First-principles data

| formula | space group | case | method | remark | E_f(ε) − E_f(0) for charge state q = 0, biaxial strain ε = +2% in the (001) plane, most favorable orientation [meV] |
|---|---|---|---|---|---|
| diamond-cubic Ge | Fd-3m, cubic | substitutional Tc impurity, global-minimum configuration found for each charge state | HSE06 | a charge isn't stable at this strain | -17 |